Simulation summary

PBEsol on HSE06 geometries run on 2H-aluminum nitride, Ga_Al–Li_Al pair, charge -1, spin 1/2, about Cs symmetry, nucleus: N with 3 Al at 1.82 to 1.85 Å and 1 Li at 1.95 Å, 3.31 Å from the atom with the most spin, mean of 2 alike (remark: the sign means little, as η is near 1) finished: quadrupolar coupling constant C_Q for nitrogen-14 = -0.43 MHz